Computed values

4H-SiC, complex of a F interstitial and Si-site Mg, 4H polytype, charge 0, spin 1/2, on the quasi-cubic site of Si, about Cs symmetry, nucleus: C with 4 Si at 1.86 to 1.89 Å, 2.92 Å from the atom with the most spin, mean of 2 alike by HSE06 hybrid DFT => carbon-13 contact hyperfine coupling 5.62 MHz, dipolar part of the ¹³C hyperfine interaction, (A∥ − A_iso)/2 2.46 MHz, ∫(ρ↑ − ρ↓) dV over the atom's Voronoi cell 0.018 electrons, l = 0 projected spin population in the atom's PAW sphere 0.001 electrons, PAW-sphere p spin population of the atom 0.011 electrons
cubic diamond (C), Se substitutional, charge +1, spin 1/2, about Cs symmetry, nucleus: C with 3 C at 1.50 to 1.53 Å and 1 Se at 1.79 Å, 1.79 Å from the atom with the most spin by PBEsol on HSE06 geometries => carbon-13 contact hyperfine coupling 56.5 MHz, dipolar part of the ¹³C hyperfine interaction, (A∥ − A_iso)/2 11.2 MHz, ∫(ρ↑ − ρ↓) dV over the atom's Voronoi cell 0.097 electrons